Computed values

Compound & System & Method & Remark & log10 k$_r$ (reverse reaction, k$_r$ in s⁻¹) at 250 °C & log10 of the reactive sticking coefficient at 250 °C \\
\hline
Ru(0001) (clean surface) & reaction C8H17S* + H2 → OctSH + H* at a full inhibitor layer of 1-octanethiol (bound by OctSH → C8H17S* + ½ H2; 5.7 per nm²), 1.57 nm² periodic slab, gas held at 10 Pa & transition-state theory on rev-vdW-DF2//r2SCAN+rVV10 & r2SCAN+rVV10 missed its lab check on layers' densities and losses; a lower path may exist & 11.9 & -21.2 \\